Simulation summary

Within ωB97M-V//ωB97X-D3(BJ), gaseous CoCp(CO)(thf) (name: carbonyl(cyclopentadienyl)(tetrahydrofuran)cobalt) (remark: the singlet is spin-contaminated, so the true gap may differ much; a ground state's spin is unsure) is found to have an electronic energy of the singlet state with respect to the triplet state of 0.34 eV. Within rev-vdW-DF2, the reaction Co(acac)3* → Co(CH3C(O)CHC(CH2)O)(acac)2* + H* on Si-terminated CoSi2(111) precovered with 2.0 N(CH3)2 per nm² (1.49 nm² cell, acac: acetylacetonate) (remark: this method missed its lab check on clean surfaces' barriers; it binds differently on the clean surface) is found to have a transition-state destabilization relative to the clean surface, both energies referenced to the gas (positive = less stable) of 0.41 eV. Within r2SCAN, Ti-vacancy-assisted migration of Ti-site Ni in TiN (path: the lowest for long-range travel) (remark: not checked against measurements) is found to have a lowest principal value of the elastic dipole difference, saddle point minus orientation-averaged ground state (positive = expansive) of -0.5 eV, a middle principal value of the elastic dipole difference between the transition state and the orientational average of the ground state, positive for expansion of 8.3 eV and a maximum eigenvalue of the elastic dipole difference P_saddle − ⟨P_gs⟩, with ⟨ ⟩ the average over orientations (positive = expansive) of 18.9 eV. Within HISS, the Ge_Si–Naᵢ complex in alpha-quartz SiO₂ (P3₂21, trigonal) (N↑ − N↓ equivalent to 0 μB at q = +1 and 1 μB at q = 0, higher-lying local minimum at q = 0) (remark: one charge is never the lowest (negative U); such values missed their lab check) is found to have a vertical photoionisation energy for electron release from charge state 0 of 4.76 eV and an E_em for hole capture at q = 0 (vertical, if radiative) of 4.21 eV. Within HSE06-D3(BJ)//r2SCAN+rVV10, the ligand transfer O* + CF4 → O-CF3* + F*, which hands F to a top Mg atom (originally bonded to 5 O) on MgO(100) at zero adsorbate coverage (periodic surface cell, 1.41 nm² in area) (remark: not checked against measurements) is found to have an energy barrier from the adsorbed state of 2.61 eV, an E_TS relative to the separated reactants of 2.38 eV, a reverse barrier of 2.90 eV and an overall activation barrier (maximum energy increase from any state to a subsequent one) of 2.61 eV. An O atom (bonded to 2 In and 1 Ga; 3.89 Å from the defect) at an O vacancy (charge +2; the missing O was bonded to 1 In and 2 Ga; nearest metals Ga at 1.9 Å, Ga at 2.1 Å, In at 2.4 Å, In at 3.4 Å and In at 3.6 Å) in amorphous ternary oxide containing indium and gallium in a mole ratio of 1 to 1 was studied in r2SCAN (remark: such values missed their lab check; a learned potential made the glass; the sign means little, as η is near 1), where its C_Q (e²qQ/h) of ¹⁷O equals 4.52 MHz and its quadrupolar asymmetry parameter η_Q equals 0.99. The Sr_Zr–Hᵢ complex in monoclinic ZrO₂ (charge -1, atom: O with 1 H at 0.98 Å, 2 Zr at 2.18 Å, 1 Sr at 2.45 Å and 1 O at 2.55 Å, 1.0 Å from the defect) was studied in HSE06 ΔSCF on r2SCAN geometries (remark: such values missed their lab check), where its O 1s BE shift referenced to the same crystallographic site in the pristine host equals 1.52 eV and its O 1s core-level binding energy shift relative to the average over O sites in the perfect crystal equals 1.27 eV. The point defect Zn_La in A-La₂O₃ (charge +2, spin 3/2, about C3v symmetry, nucleus: O with 4 La at 2.29 to 2.47 Å, 4.93 Å from the atom with the most spin, mean of 3 alike) was studied in r2SCAN on HSE06 geometries (remark: a lower, rearranged state exists; the ground state is unsure; in a test radical the isotropic part was over 25% off the all-electron value), where its ¹⁷O isotropic hyperfine coupling constant equals -1.45 MHz and its anisotropic ¹⁷O hyperfine coupling constant b (A∥ = a + 2b) equals -1.66 MHz. The reaction TiCl4 → TiCl3* + Cl* (dissociative adsorption) on GaAs(110) surface, no adsorbates or surface termination groups (slab model with a 1.35 nm² lateral cell) was studied in r2SCAN+rVV10 (remark: this method missed its lab check on barriers), where its energy barrier measured from the adsorbed state equals 0.18 eV, its TS energy vs. separated reactants equals -0.76 eV, its reverse barrier equals 0.29 eV and its effective energy barrier (largest climb from any state to any later state on the path) equals 0.18 eV. the transition state for conversion of SiH₃N(CH₃)₂ and (CH₃)₂NNH₂ into SiH₃NHN(CH₃)₂ and HN(CH₃)₂ by homogeneous vapor-phase protonolysis (on the S = 0 spin surface) was studied in ωB97X-D3(BJ), where its imaginary frequency magnitude equals 1326 1/cm and its net charge of the first reactant fragment from Hirshfeld population analysis equals 0.01 e. The band of the C-C stretch of CH bonded to two C and Ru (mixed with the bend of CH bonded to two C and Ru; the higher in wavenumber of 2 such; 2 modes per cell) at the reacting site after the step RuCp2 → Ru(C5H5)* + C5H5* on bare (110)-oriented Mo (computational cell 1.1 nm² in area) was studied in rev-vdW-DF2 (remark: the product may have lower forms), where its mean length of the bonds involved in the stretch equals 1.429 Å. Within PBEsol ΔSCF on r2SCAN geometries, Al on Hf's site next to interstitial Cu in monoclinic HfO2 (P21/c) (charge +2, atom: Al with 6 O at 1.84 to 2.19 Å and 1 Cu at 2.52 Å, part of the defect) (remark: such values missed their lab check, which had only other elements) is found to have an Al 2p XPS chemical shift vs. Al on the Hf site (q = -1) of 0.58 eV.